Calculations on PtPdSi₂ (100) (Pmn2₁) (7.1 Å thick film) with DFT-PBE yield a work function of 4.84 eV.